Calculated properties

PbSi9O20 (I-4)
functional: r2SCAN
bulk modulus: 27 GPa

NbAsO4 (P21/c)
functional: r2SCAN+D3
bulk modulus: 69 GPa

Bi2Te3 (R-3m), neutral Bi vacancy, Bi-rich
functional: r2SCAN+rVV10
formation energy: 2.8 eV

InTe2 (P-3m1), (10-11)-oriented surface
functional: rev-vdW-DF2
surface energy: 0.4 J/m²